(101)-oriented tetragonal U3Si surface, t_film = 4.8 Å
functional: GGA-PBEsol
work function Φ: 3.68 eV

rhombohedral BaB2HfO6 [R-3], Sc_Hf, 1 out of 4
functional: vdW-DF2
remark: doubtful: the moment doesn't fit the electron count, so bands are partly filled on this k-mesh
total spin magnetic moment of the cell: 0.848 μ_B
largest single-site spin moment (m_max): 0.068 μ_B